Task: estimate the PBE0-D3(BJ) result for the gas-phase reaction MoPhCl5 → MoCl5 + Ph.
Answer: d_reactant(Mo-C), leaving ligand 2.113 angstrom, total Wiberg-Mayer bond order to the leaving ligand 0.85, relaxed bond force constant k_relaxed for the bond that dissociates 126 N/m, total Bader charge of the departing ligand in the reactant complex -0.06 e and De to unrelaxed fragments 185 kJ mol⁻¹